Computed values

r2SCAN predicts that K2SbNbO6 (Pmm2) (-2% biaxial strain in the (100) plane) has a direction-averaged hole mass m$_h$ (harmonic mean) of 1.241 mₑ.
TASK predicts that Pb$_2$ZrHfO$_6$ (P4mm, #99) has a direction-averaged hole mass m$_h$ (harmonic mean) of 0.717 mₑ.
PBE predicts that MgSe (magnesium selenide) (P6$_3$mc, #186) (fixed MgS cell) has a direction-averaged hole mass m$_h$ (harmonic mean) of 0.580 mₑ.
PBE predicts that ordered Mg$_{0.125}$Zn$_{0.875}$O (R3m, #160) (biaxially strained by -1.5% in the (10$\bar{1}$0) plane, cell otherwise fixed) has a direction-averaged hole mass m$_h$ (harmonic mean) of 0.537 mₑ, an elastic strain energy of 5.538 meV per atom and a direction-averaged in-plane stress σ$_{ip}$ (positive for tension) of -4.607 GPa.